Simulation summary

HfGe2 on top of InGaP2(001) by r2SCAN with HSE06 band edges (remark: this method failed a lab check: a barrier's change between two contacts on one III–V crystal; this method failed a lab check: a barrier's change between two nitrides or other such compounds on Si or Ge) → n-type Schottky barrier height 0.952 eV, p-type Schottky barrier height 0.782 eV
NiSi2 on top of Ga2AsP(001) by r2SCAN → interfacial energy σ 0.388 J/m2
HgCdTe2(100) [zincblende (110)]/Na2S(110) junction by r2SCAN+rVV10 with HSE06 band edges → valence-band offset (HgCdTe2 minus Na2S) 1.88 eV, conduction-band offset (HgCdTe2 minus Na2S) -1.27 eV
WSe2/WSeS heterobilayer by r2SCAN+rVV10 with HSE06 band edges → conduction-band offset (WSe2 minus WSeS) 0.460 eV
ZnTe(110)/PbO(100) junction by r2SCAN+rVV10 with HSE06 band edges → valence-band offset (ZnTe minus PbO) 0.185 eV, conduction-band offset (ZnTe minus PbO) -0.681 eV
TeO3(0001) on a hexagonal BN(0001) substrate by r2SCAN+rVV10 → separation work 0.370 J/m2, shortest distance across the interface 2.58 Å, interface dipole 2.39 eV
NaO(0001)/HfS2(0001) junction by r2SCAN+rVV10 with HSE06 band edges → valence-band offset (NaO minus HfS2) 0.635 eV, conduction-band offset (NaO minus HfS2) 2.77 eV
Fm-3m TaN(100) on Pm-3n W(100) by r2SCAN+rVV10 → separation work 4.09 J/m2, shortest distance across the interface 2.14 Å, CPD -2.29 eV
TaN(10-10) (P-6m2) on an OsP2(101) substrate, fit 2 by r2SCAN+rVV10 → shortest distance across the interface 1.80 Å, interface dipole 1.00 eV
Sb(0001) on La2SiO5(−101) (X1 oxyorthosilicate structure) by r2SCAN+rVV10 with HSE06 band edges → n-type Schottky barrier height 3.65 eV
AlAs(110)/K3P(10-10) junction by r2SCAN+rVV10 with HSE06 band edges → valence-band offset (AlAs minus K3P) -0.811 eV, conduction-band offset (AlAs minus K3P) 0.296 eV
Mo0.25W0.75Se2/MoSeS heterobilayer by r2SCAN+rVV10 → interlayer adhesion energy 17.5 meV Å⁻², van der Waals gap 3.46 Å, interface dipole -0.0666 eV